Computed values

Crystal & Space group & Method & Heat of formation [eV atom⁻¹] \\
\hline
Sn2PbBr2F4 & No. 12 & r²SCAN+rVV10 & -1.97 \\
AlCdPS & No. 31 & r²SCANh & -0.82 \\
TlRbS2 & No. 140 & r²SCAN+rVV10 & -0.80 \\
PdSeS & No. 19 & rev-vdW-DF2 & -0.28 \\